DFT results

Calculations on Cs5H4Br (110) (space group C2/m) (13.0 Å thick layer) with BEEF-vdW yield an electron affinity of 1.59 eV.
Calculations on the (100) surface of silver cadmium aluminum selenide (AgCd2AlSe4) (space group I-42m) (12.0 Å thick layer) with HISS yield an electron affinity of 4.68 eV.